First-principles data

rVV10 run on triclinic C6H11NS5 (P1) (remark: doubtful) finished: hole effective mass mh* harmonically averaged over directions = 3.293 mₑ
HLE17 run on gamma-Mg2GeO4, pressure: 2.5 GPa (remark: doubtful) finished: hole effective mass mh* harmonically averaged over directions = 1.135 mₑ
LAK run on tetragonal CSe2 (P42/mnm) finished: hole effective mass mh* harmonically averaged over directions = 1.545 mₑ
HLE17 run on SnGe3Te4 (R-3m) finished: hole effective mass mh* harmonically averaged over directions = 0.056 mₑ
r2SCAN run on tetragonal CaWO4, under biaxial strain of +3% in the (100) plane finished: hole effective mass mh* harmonically averaged over directions = 2.201 mₑ, ΔE vs. the undeformed cell = 8.786 meV atom⁻¹, mean in-plane stress σ∥ (positive = tensile) = 3.814 GPa
r2SCAN run on tetragonal CaSb2O4 (I4/mmm), in the unit cell of CaIn2O4 (remark: doubtful: two programs disagree under PBEsol) finished: hole effective mass mh* harmonically averaged over directions = 1.890 mₑ
r2SCAN run on rhombohedral Mg2HgZn2Te5 (R3m) finished: hole effective mass mh* harmonically averaged over directions = 0.267 mₑ
r2SCAN run on tetragonal NaAu3ZrTe4 (P-42m) finished: hole effective mass mh* harmonically averaged over directions = 0.555 mₑ
PBEsol run on triclinic C22H25Br2NO2S2Ge (P-1) finished: hole effective mass mh* harmonically averaged over directions = 3.268 mₑ
r2SCAN run on thortveitite (Sc2Si2O7) (C2/m), at 10 GPa finished: hole effective mass mh* harmonically averaged over directions = 2.568 mₑ
GLLB-SC run on rhombohedral Na2InBiI6 (R3), under biaxial strain of -1% in the (0001) plane finished: hole effective mass mh* harmonically averaged over directions = 0.480 mₑ
r²SCAN+rVV10 run on monoclinic GeAsS3 (C2/m) finished: hole effective mass mh* harmonically averaged over directions = 1.059 mₑ, median ħω of optical transitions = 4.286 eV